Simulation summary

Formula, Space group, System, Method, Remark, Result
CuAlTe2, Pm, "sheet, 1 layer", rVV10, -, IP 4.69 eV
tetragonal Ta-V-Fe compound Ta₂VFe(110) slab, P4/mmm, d_slab = 6.5 Å, PBEsol+SOC, -, specific surface energy 2.91 J m-2
monoclinic Y₆P₅Bi, C2/m, -, PET-OMAD-S (machine-learned potential), -, "G_VRH 50.50 GPa; VRH Young's modulus 125.7 GPa; maximum zone-centre vibrational frequency of the computational cell 322.5 1/cm; Poisson's ratio (Hill) 0.245; polycrystalline P-wave velocity 5.297 km/s; speed of sound (shear waves, polycrystal) 3.080 km/s"
In6AlP2As5, R3m, -, r²SCAN, -, computed largest gap near EF 0.511 eV; computed highest occupied to lowest unoccupied eigenvalue gap 0.511 eV
rhombohedral Co-Ni-Cu compound CoNiCu₂(112̄0) slab, R3̄m, d_slab = 3.7 Å, PBEsol, -, specific surface energy 2.36 J m-2
orthorhombic Sr-In compound Sr₅In₃, Fmmm, "cadmium-for-indium substitution (site 1 of 3), 1 in every 12 substituted", r²SCAN, -, electronic density of states near the Fermi level (within about 0.4 eV) 1.000 states/eV per atom
rhombohedral Ni₃InSnSe₂ (nickel indium tin selenide), R3̄m, "neutral tin-on-indium antisite defect, 28-site supercell", HSEsol, -, electronic density of states near the Fermi level (within about 0.4 eV) 0.308 states/eV per atom
fluorite-type PtSn₂, -, "nickel-for-platinum substitution, 1 in every 8 substituted", r²SCAN, -, energy of substitution 1.02 eV
monoclinic Hf₃Zr₂Ti₂N₇ (hafnium zirconium titanium nitride), C2/m, "(100) surface, d_slab = 9.8 Å", r²SCAN+SOC, -, electronic density of states near the Fermi level (within about 0.2 eV) 0.379 states/eV per atom
tetragonal La-Sc-Rh compound LaSc₅Rh₄, P4/mmm, "neutral rhodium vacancy (site 1 of 2), relative to the pure elements, supercell of 40 atoms", PET-OMat-S (machine-learned potential), -, defect formation energy 2.36 eV
monoclinic Fe-Ru-Ir compound FeRu₂Ir₈, Cm, -, r²SCAN, not the ground state; doubtful: it includes the strain energy of another functional's geometry, formation energy referenced to the C2/m phases of Fe₃Ir₈ and Ru₃Ir₈ 8.933 meV atom⁻¹
hexagonal Nb₆CN₅, P6̄m2, "oxygen-for-nitrogen substitution (site 2 of 3), 1 in every 20 substituted", r²SCAN+rVV10, -, energy of substitution -1.53 eV
orthorhombic MgZnGa₂Al₂O₈, Imm2, "neutral oxygen vacancy (next to 1 Al, 2 Ga and 1 Mg), 28-site supercell", GW (G₀W₀@r²SCAN), -, computed largest gap near EF 3.909 eV; computed highest occupied to lowest unoccupied eigenvalue gap 3.909 eV
monoclinic Pt₂SSe₂Te, P2₁, "freestanding sheet, 3L", r²SCAN+rVV10, -, CBM effective mass 0.76 m₀
Ru4IrRhCo8, Pm, -, r²SCAN, doubtful: it includes the strain energy of another functional's geometry, formation enthalpy 0.16 eV per atom
CaMg2La, Fm-3m, "neutral Ca vacancy, 32-atom cell", HSE06, -, electronic density of states near the Fermi level (within about 0.4 eV) 0.708 states/eV per atom
Sr2Au4ZnGe3, P-4m2, "neutral Au vacancy (site 3 of 3), 30-atom cell, from the pure elements", r²SCAN+SOC, doubtful: it includes the strain energy of another functional's geometry, defect formation energy 1.50 eV
trigonal Pt-Cu-Ga compound PtCu₄Ga(112̄0) slab, P3̄m1, d_slab = 6.2 Å, optB88-vdW, -, electronic density of states near the Fermi level (within about 0.2 eV) 0.344 states/eV per atom
monoclinic SnI₂ (tin iodide), C2/m, "freestanding sheet, 1 layer thick", r²SCAN+rVV10, -, ⟨dNN⟩ 3.186 Å; thickness between the outermost atoms 3.730 Å; cell parameter a 4.474 Å
hexagonal Zr-Rh-Cu-Al compound Zr₃RhCu₂Al₃, P6̄2m, -, r²SCAN, "doubtful: the average over energy may be far from the value at the Fermi level itself, and can even change the other way", electronic density of states near the Fermi level (within about 0.4 eV) 0.683 states/eV per atom
rhombohedral Ba-Rh-Pd-Ga compound BaRhPd₂Ga₄(112̄0) slab, R3̄m, d_slab = 8.5 Å, PBEsol, -, electronic density of states near the Fermi level (within about 0.2 eV) 0.460 states/eV per atom
orthorhombic Cu₂GeSe₃(100) slab, Cmc2₁, d_slab = 11.7 Å, PBEsol+D3(BJ), -, electron affinity (EA) 4.33 eV
trigonal Au-Ag compound Au₇Ag₂, P3̄1m, -, LDA, -, computed band gap Eg 0.00 eV
tetragonal Cs₂IrFCl₅(100) slab, I4mm, d_slab = 7.1 Å, r²SCAN+D3(BJ), -, IP 6.10 eV